Computed values

- Cu4WO5 [I-4, No. 82]: r2SCAN+U E_f -1.11 eV per atom